Computed values

8-formula-unit anatase TiO2 cell containing 2 P_Ti and 2 N_O, lowest arrangement found, stress-free, space group P21 by r²SCAN+rVV10 (remark: not checked against measurements) → share of N in the valence band edge 0.63, share of O in the valence band edge 0.33, share of Ti in the conduction band edge 0.97